[r2SCAN on r2SCAN+rVV10 geometries] Ir(111) with a quarter monolayer of O adsorbed at fcc hollows in a (2×2) pattern, surface O atom (bonded to 3 Ir, and to B of the adsorbate; level with the adsorbate-free surface's top heavy atom) beside intact adsorbed BMe3, coverage 0.98 per nm²: initial-state Bader charge of O (no core hole) = -0.97 e, q_Bader(O) with the core hole (hole charge included) = -0.73 e
[r2SCAN on r2SCAN+rVV10 geometries] a-InGaZnO4 (6.9 OH/nm²), surface O atom (bonded to Zn and Ga, and to Ta of the adsorbate; 0.5 Å below the adsorbate-free surface's top heavy atom) beside the adsorbed product of the step O-H* + O-Ta(NMe2)4* → (O)2Ta(NMe2)3* + HNMe2 (earlier: Ta(NMe2)5 binds at O-H and loses NMe2 as HNMe2), coverage 0.86 per nm² (remark: one small patch, and a learned potential made the glass; the surface is metastable, as it has a lower form; the product may have lower forms): initial-state Bader charge of O (no core hole) = -1.28 e, q_Bader(O) with the core hole (hole charge included) = -0.81 e
[r2SCAN on r2SCAN+rVV10 geometries] hydroxylated (0001) surface of hexagonal La2O3 with 10.0 OH groups per nm², O atom (bonded to H and C; donating an H bond to O) of intact adsorbed acetic acid, coverage 0.83 per nm² (remark: one of several forms of this termination; the surface is metastable, as it has a lower form; at best metastable, as a reacted form is lower; a bond of the surface opens; a little less sure, as it converged slowly): q_Bader(O) with the core hole (hole charge included) = -0.75 e, increase in the adsorbate's Bader electron population with the core hole (an overestimate of the charge transfer) = 0.26
[r²SCAN] baddeleyite (O2Zr), osmium dopant on a zirconium site (OsZr), charge -2, atom: O with 3 Zr at 2.07 to 2.13 Å, 2.9 Å from the defect: ground-state partial charge on oxygen from Bader analysis = -1.30 e, Δq_Bader(O) relative to the pristine bulk = 0.06 e
[r²SCAN] sapphire (Al2O3), chlorine–germanium defect pair (ClO–GeAl), charge -2: average Bader charge of 2 O atoms 5.6 Å from the defect center = -1.67 e
[r2SCAN on r2SCAN+rVV10 geometries] pristine TiN(100), O atom (in CO; bonded to C) of the adsorbed product of the step CoCp(CO)2 → Co(C5H5)(CO)* + CO*, coverage 0.86 per nm² (remark: the product may have lower forms): initial-state Bader charge of O (no core hole) = -1.15 e, q_Bader(O) with the core hole (hole charge included) = -0.75 e, increase in the adsorbate's Bader electron population with the core hole (an overestimate of the charge transfer) = 1.03
[r2SCAN on r2SCAN+rVV10 geometries] uncovered (100) face of Si0.5Ge0.5, reconstructed into asymmetric dimers with primitive (2×2) periodicity, O atom (bonded to O, and to Si of the surface) of intact adsorbed O3, coverage 0.82 per nm² (remark: one random arrangement of the alloy; at best metastable, as a reacted form is lower): initial-state Bader charge of O (no core hole) = -0.85 e
[r²SCAN] HfO4Zr (Pc, no. 7), carbon–yttrium defect pair (CO–YHf), polar orthorhombic phase, Hf and Zr in alternate (001) planes, charge -1, on the O site with 2 Hf at 2.12 to 2.24 Å and 2 Zr at 2.15 to 2.26 Å: Bader partial charge q on one oxygen atom lying 2.3 Å from the defect center = -1.34 e, Bader partial charge q on one oxygen atom lying 2.4 Å from the defect center = -1.34 e, Bader partial charge q on one oxygen atom lying 2.6 Å from the defect center = -1.33 e, Bader partial charge q on one hafnium atom lying 2.6 Å from the defect center = 2.50 e, Bader partial charge q on one zirconium atom lying 2.6 Å from the defect center = 2.49 e, Bader partial charge q on one oxygen atom lying 2.7 Å from the defect center = -1.19 e